LAK + Boltzmann transport with a constant relaxation time run on Ti2Ni-type Mg2Pd, at the r2SCAN equilibrium geometry (remark: the same calculation in r2SCAN missed its lab check on Hall coefficients for a constant mean free path) finished: ordinary R_H at 295 K (low-field limit, negative if electron-like) = -1.78 ×10⁻¹⁰ m³/C